Calculated properties

* orthorhombic Ba$_2$ZnBiSb (Ima2, #46), +1.2% biaxial strain in the (100) plane: PBE energy relative to the unstrained cell 2.132 meV/atom, mean in-plane stress, positive in tension 0.764 GPa
* monoclinic SnSi$_2$O$_6$ (C2, #5), +3.6% shear strain between [001] and [010]: rigid-ion Morse (force field) energy relative to the unstrained cell 0.880 meV/atom, shear stress 0.553 GPa
* TaNbIr2 (P4/mmm), -1.6% biaxial strain in the (001) plane: MACE-MPA-0 (machine-learned potential) energy relative to the unstrained cell 12.50 meV/atom, mean in-plane stress, positive in tension -7.739 GPa
* zinc-blende GaP (F-43m), -2% biaxial strain in the (110) plane: PET-OMAD-S (machine-learned potential) energy relative to the unstrained cell 8.297 meV/atom, mean in-plane stress, positive in tension -3.362 GPa
* klockmannite CuSe (P63/mmc), -2.4% biaxial strain in the (0001) plane: PET-OMAD-S (machine-learned potential) energy relative to the unstrained cell 15.33 meV/atom, mean in-plane stress, positive in tension -5.526 GPa
* cubic indium (I$\bar{4}$3d, #220), -3% biaxial strain in the (001) plane, other dimensions held: PET-OMAD-S (machine-learned potential) energy relative to the unstrained cell 14.60 meV/atom, mean in-plane stress, positive in tension -3.284 GPa
* GeSi2O6 (C222), -1.6% biaxial strain in the (001) plane: r²SCAN energy relative to the unstrained cell 2.894 meV/atom, mean in-plane stress, positive in tension -1.993 GPa
* trigonal AlGa$_2$SbAs$_2$ (P3m1, #156), +3% biaxial strain in the (10-10) plane, other dimensions held: PW91 (remark: doubtful: it includes the strain energy of another functional's geometry) energy relative to the unstrained cell -3.046 meV/atom
* InGa5PAs5 (Cm), +3% biaxial strain in the (010) plane: MACE-MPA-0+D3(BJ) (machine-learned potential) energy relative to the unstrained cell 17.00 meV/atom, mean in-plane stress, positive in tension 3.769 GPa
* monoclinic PtPd$_2$NiSi$_4$ (Pm, #6), +1.5% biaxial strain in the (001) plane, other dimensions held: MACE-MPA-0 (machine-learned potential) energy relative to the unstrained cell 6.396 meV/atom, mean in-plane stress, positive in tension 4.593 GPa
* In3GaSe3S (P3m1), +2.25% shear strain between [1-100] and [0001]: r2SCAN+D3(BJ) energy relative to the unstrained cell 0.426 meV/atom, shear stress 0.224 GPa
* orthorhombic Li$_{12}$Mn$_4$SO$_{11}$ (Amm2, #38), +2% biaxial strain in the (010) plane: PET-OMat-S (machine-learned potential) (remark: not the ground state) energy relative to the unstrained cell 4.545 meV/atom, mean in-plane stress, positive in tension 3.118 GPa
* rhombohedral LuInGa$_2$O$_6$ (R3, #146), +0.8% biaxial strain in the (0001) plane: PET-MAD-S 1.6 (machine-learned potential) energy relative to the unstrained cell 1.722 meV/atom, mean in-plane stress, positive in tension 3.010 GPa
* rhombohedral In$_4$GaAl$_2$P$_7$ (R3m, #160), +1.5% uniaxial strain along [11-20]: SevenNet-0+D3(BJ) (machine-learned potential) energy relative to the unstrained cell 1.218 meV/atom, uniaxial stress, positive in tension 1.135 GPa
* hexagonal WMo$_7$N$_8$ (P$\bar{6}$m2, #187), -1% uniaxial strain along [1-100]: MACE-MPA-0 (machine-learned potential) energy relative to the unstrained cell 1.686 meV/atom, uniaxial stress, positive in tension -5.461 GPa
* anhydrite (CaSO4) (Cmcm), +0.8% uniaxial strain along [100]: r²SCAN energy relative to the unstrained cell 0.166 meV/atom, uniaxial stress, positive in tension 1.015 GPa